DFT results

Crystal  Case  Functional  Remark  Co 2p3/2 core-level shift with respect to the substrate line [eV]
clean Co(0001) surface  surface Co atom (bonded to H and 9 Co, and to Si of the adsorbate; 0.1 Å above the adsorbate-free surface's top heavy atom) beside reacted SiH(NMe2)3 (split into C6H18N3Si (on Co) and H (on Co)), adsorbate coverage of 1.19 per nm²  RPBE ΔSCF on r2SCAN+rVV10 geometries  its lab check passed, but had no case like this; other products may be lower; about the mean of a spin-split line  -0.02